Simulation summary

DFT-PBEsol run on Mg₂MoPd₉ (P4/mmm), Pd_Mo⁰, supercell size: 48 atoms, reference: pure elements finished: formation enthalpy = 0.3 eV
DFT-PBEsol run on AlGa₂PSb₂ (I-4m2), Ga_Sb⁰, supercell size: 30 atoms, reference: pure elements finished: formation enthalpy = 1.5 eV